Simulation summary

At the HISS level, a tantalum substitutional on gallium (Ta_Ga) in beta-Ga2O3 (C2/m, No. 12) (6-fold O-coordinated Ga site, mean distance 2.00 Å, total magnetic moment 0 μB for q = +2 and 1 μB for q = +1) (remark: such values missed their lab check) shows an energy released on relaxing charge state +2 from the equilibrium geometry of charge state +1 to its own of 1.16 eV, a S (q = +2, from the q = +1 geometry) of 22, an accepting-mode phonon energy ħΩ for charge state +2, along the +2/+1 configuration coordinate of 47 meV, an energy released on relaxing charge state +1 from the equilibrium geometry of charge state +2 to its own of 1.16 eV, a S (q = +1, from the q = +2 geometry) of 22 and an accepting-mode phonon energy ħΩ for charge state +1, along the +2/+1 configuration coordinate of 47 meV.